Calculated properties

zinc-blende GaAs (space group F-43m), Pt on Ga's site, charge +1 / PBEsol (remark: rough, as its electronic state depends on the k-points; the force constants are rough; sensitive to a small gap between the defect's levels) / Pt–As stretching force constant for the 4 nearest As neighbors 7.4 eV/Å²